DFT results

We ran r2SCAN+rVV10 on H2O adsorbed on hydroxylated monoclinic HfO2(-111), with 2.3 terminal OH, 2.3 bridging OH and 2.3 H2O per nm² (non-dissociative adsorption, θ = 0.76 nm⁻²) and found that its net Bader charge of the adsorbate is 0.01 e and its vacuum level shift ΔE_vac due to adsorption is -0.17 eV.

We ran rev-vdW-DF2 on atomic Si adsorbed on Si-terminated NbSi2(10-12) and found that its net Bader charge of the adsorbate is 0.04 e, its work function change upon adsorption at one adsorbate per 1.53 nm² is 0.06 eV and its highest harmonic vibrational frequency of the adsorbate is 292 cm-1.

When GaMe3 adsorbed on bare NiSi(010), in the setting Pnma, whose b is the shortest axis (coverage 0.89 per nm², intact) is calculated with r2SCAN+rVV10 (remark: the thin slab distorts; the surface is metastable, as it has a lower form; at best metastable, as a reacted form is lower in r2SCAN+rVV10), the net Bader charge of the adsorbate is -0.09 e and the adsorbate-induced work function change is -0.29 eV.

We ran rev-vdW-DF2 on c-CH₂CHCHCHCHCH/Ir(111) and found that its net Bader charge of the adsorbate is -0.04 e, its work function change upon adsorption at one adsorbate per 1.03 nm² is -1.25 eV and its highest harmonic vibrational frequency of the adsorbate is 3043 cm-1.

We ran r2SCAN+rVV10 on O₂ on an amorphous SiO₂ film surface with [OH] = 4.1 nm⁻² (non-dissociative adsorption, θ = 0.69 nm⁻²) (remark: one small patch, and a learned potential made the glass; the surface is metastable, as it has a lower form) and found that its net Bader charge of the adsorbate is -0.01 e, its vacuum level shift ΔE_vac due to adsorption is 0.00 eV and its absolute value of the Hirshfeld magnetic moment on the adsorbate is 1.98 μB.

When HCl adsorbed on GaN(0001), with NH2 on three in four of the top Ga atoms and NH3 on the rest (coverage 0.95 per nm², intact) is calculated with r2SCAN+rVV10 (remark: the slab has an unscreened polarization field; at best metastable, as a reacted form is lower in r2SCAN+rVV10), the net Bader charge of the adsorbate is -0.01 e and the vacuum level shift ΔE_vac due to adsorption is -0.34 eV.

When atomic Si adsorbed on Si-terminated tetragonal WSi2(112) is calculated with rev-vdW-DF2, the net Bader charge of the adsorbate is 0.02 e, the work function change upon adsorption at one adsorbate per 1.24 nm² is 0.03 eV and the highest harmonic vibrational frequency of the adsorbate is 239 cm-1.

When TiCl₄ on fluorinated rutile SnO₂(110) (4.7 terminal F and 4.7 bridging F per nm²) (non-dissociative adsorption, θ = 0.78 nm⁻²) is calculated with r2SCAN+rVV10 (remark: the gap nearly closes, so it's sensitive to the cell and method), the net Bader charge of the adsorbate is 0.10 e and the vacuum level shift ΔE_vac due to adsorption is 0.36 eV.

We ran rev-vdW-DF2 on AlH(CH₃CH(CH₃)O) adsorbate on the Al-terminated (110) surface of Al₃Ti and found that its net Bader charge of the adsorbate is -0.53 e, its work function change upon adsorption at one adsorbate per 1.4 nm² is -0.32 eV and its highest harmonic vibrational frequency of the adsorbate is 3019 cm-1.

When N2H4 adsorbed on TiN(111), with a full layer of NH in the places of the next N (coverage 1.08 per nm², intact) is calculated with r2SCAN+rVV10 (remark: an idealized termination), the net Bader charge of the adsorbate is 0.00 e and the adsorbate-induced work function change is -0.28 eV.

When Si₂ adsorbate on RuAl(100), Al-terminated is calculated with rev-vdW-DF2, the net Bader charge of the adsorbate is -1.96 e, the work function change upon adsorption at one adsorbate per 1.07 nm² is 0.82 eV and the highest harmonic vibrational frequency of the adsorbate is 269 cm-1.

When atomic H adsorbed on Al-terminated θ-CuAl2(001) precovered with 6.8 CH3 per nm² (1.46 nm² cell) is calculated with rev-vdW-DF2 (remark: the surface itself rearranges), the net Bader charge of the adsorbate is -0.81 e, the change in work function due to adsorption is 0.00 eV and the highest harmonic vibrational frequency of the adsorbate is 1580 cm-1.

When EtNH2 adsorbed on bare CoSi2(111), ending in a Si-Co-Si trilayer (non-dissociative adsorption, θ = 0.91 nm⁻²) is calculated with r2SCAN+rVV10, the net Bader charge of the adsorbate is 0.00 e and the adsorbate-induced work function change is -1.32 eV.

When SF₆ adsorbed at the bare (0001) face of α-Al₂O₃ (non-dissociative adsorption, θ = 0.73 nm⁻²) is calculated with r2SCAN+rVV10, the net Bader charge of the adsorbate is -0.02 e and the vacuum level shift ΔE_vac due to adsorption is -0.46 eV.

We ran rev-vdW-DF2 on CH adsorbed on Ru(10-11) and found that its net Bader charge of the adsorbate is -0.60 e, its work function change upon adsorption at one adsorbate per 0.93 nm² is -0.15 eV and its highest harmonic vibrational frequency of the adsorbate is 2886 cm-1.

We ran rev-vdW-DF2 on CCHCHCCHCC* on Mo(110) and found that its net Bader charge of the adsorbate is -2.70 e, its work function change upon adsorption at one adsorbate per 1.12 nm² is -0.31 eV and its highest harmonic vibrational frequency of the adsorbate is 3023 cm-1.

We ran rev-vdW-DF2 on atomic Ru adsorbed on Ru/Si-terminated CsCl-type RuSi(110) and found that its net Bader charge of the adsorbate is -0.67 e, its work function change upon adsorption at one adsorbate per 0.97 nm² is -0.33 eV and its highest harmonic vibrational frequency of the adsorbate is 189 cm-1.

When CH₂NH₂/NiAl(110) with mixed Al/Ni termination is calculated with rev-vdW-DF2, the net Bader charge of the adsorbate is -0.43 e, the work function change upon adsorption at one adsorbate per 0.94 nm² is -0.89 eV and the highest harmonic vibrational frequency of the adsorbate is 3367 cm-1.

We ran rev-vdW-DF2 on CH2N adsorbed on Si-terminated ZrSi2(021) (axes c < a < b) and found that its net Bader charge of the adsorbate is -1.28 e, its work function change upon adsorption at one adsorbate per 0.92 nm² is -0.39 eV and its highest harmonic vibrational frequency of the adsorbate is 3067 cm-1.

We ran r2SCAN+rVV10 on TiI₄ on clean Co(0001) (non-dissociative adsorption, θ = 1.19 nm⁻²) (remark: partly dissociated, with a bond stretched by over 18%) and found that its net Bader charge of the adsorbate is -0.42 e, its adsorbate-induced work function change is -0.96 eV and its absolute value of the Hirshfeld magnetic moment on the adsorbate is 0.96 μB.

When Hf(NEtMe)4 adsorbed on Si(100)-(2×1), with one NH2 and one H on each dimer, and every NH2 on the same side of the row (non-dissociative adsorption, θ = 0.42 nm⁻²) is calculated with r2SCAN+rVV10, the net Bader charge of the adsorbate is -0.01 e and the vacuum level shift ΔE_vac due to adsorption is 0.12 eV.

We ran r2SCAN+rVV10 on RuCp2 adsorbed on bare RuO2(110) (non-dissociative adsorption, θ = 0.85 nm⁻²) (remark: the slab's magnetism is unchecked; the slab's magnetism is probably much exaggerated) and found that its net Bader charge of the adsorbate is 0.21 e, its adsorbate-induced work function change is -1.06 eV and its absolute value of the Hirshfeld magnetic moment on the adsorbate is 0.00 μB.

We ran r2SCAN+rVV10 on SiH₄ adsorbed on amorphous Si₃N₄ with 4.3 F and 4.3 NH per nm² (non-dissociative adsorption, θ = 0.86 nm⁻²) (remark: one small patch, and a learned potential made the glass; the surface is metastable, as it has a lower form) and found that its net Bader charge of the adsorbate is 0.02 e and its vacuum level shift ΔE_vac due to adsorption is -0.06 eV.

When SiBr2CH3 adsorbed on Si-terminated TiSi(210) (axes b < c < a) is calculated with rev-vdW-DF2, the net Bader charge of the adsorbate is -0.66 e, the work function change upon adsorption at one adsorbate per 0.97 nm² is -0.03 eV and the highest harmonic vibrational frequency of the adsorbate is 3035 cm-1.

When (N,N'-diisopropylacetamidinato)copper dimer adsorbed on bare Cu(111) (coverage 0.67 per nm², intact) is calculated with r2SCAN+rVV10, the net Bader charge of the adsorbate is -0.06 e and the adsorbate-induced work function change is -1.67 eV.

We ran rev-vdW-DF2 on SiI adsorbate on TaSi₂(101̄2), Si-terminated and found that its net Bader charge of the adsorbate is -0.33 e, its work function change upon adsorption at one adsorbate per 1.53 nm² is 0.05 eV and its highest harmonic vibrational frequency of the adsorbate is 394 cm-1.

We ran r2SCAN+rVV10 on NF₃ on the bare (001) surface of TiSi₂ in the C54 structure (non-dissociative adsorption, θ = 0.64 nm⁻²) (remark: the thin slab distorts; the surface is metastable, as it has a lower form; at best metastable, as a reacted form is lower in r2SCAN+rVV10) and found that its net Bader charge of the adsorbate is -0.13 e and its adsorbate-induced work function change is -0.08 eV.

We ran r2SCAN+rVV10 on atomic Cl adsorbed on fluorinated monoclinic ZrO2(001), with 7.5 bridging F per nm² (θ = 0.93 nm⁻²) and found that its net Bader charge of the adsorbate is -0.28 e, its vacuum level shift ΔE_vac due to adsorption is 0.21 eV and its absolute value of the Hirshfeld magnetic moment on the adsorbate is 0.54 μB.

We ran r2SCAN+rVV10 on H₂S on clean Ni(100) (non-dissociative adsorption, θ = 1.04 nm⁻²) (remark: at best metastable, as a reacted form is lower in r2SCAN+rVV10) and found that its net Bader charge of the adsorbate is -0.02 e, its adsorbate-induced work function change is -0.81 eV and its absolute value of the Hirshfeld magnetic moment on the adsorbate is 0.02 μB.

When atomic H adsorbed on Rh(111) precovered with 6.0 Cl per nm² (1.01 nm² cell) is calculated with rev-vdW-DF2, the net Bader charge of the adsorbate is -0.13 e, the change in work function due to adsorption is 0.00 eV and the highest harmonic vibrational frequency of the adsorbate is 1181 cm-1.

When Ta(NH3)I4 adsorbed on N-terminated ε-TaN(10-11) is calculated with rev-vdW-DF2 (remark: some starts fell apart, so it may be short-lived), the net Bader charge of the adsorbate is -0.28 e, the work function change upon adsorption at one adsorbate per 1.12 nm² is 0.30 eV and the highest harmonic vibrational frequency of the adsorbate is 3409 cm-1.

When MeOH adsorbed on Si0.5Ge0.5(100)-(2×1), with one H on each dimer atom (non-dissociative adsorption, θ = 0.82 nm⁻²) is calculated with r2SCAN+rVV10 (remark: one random arrangement of the alloy), the net Bader charge of the adsorbate is -0.03 e and the vacuum level shift ΔE_vac due to adsorption is -0.25 eV.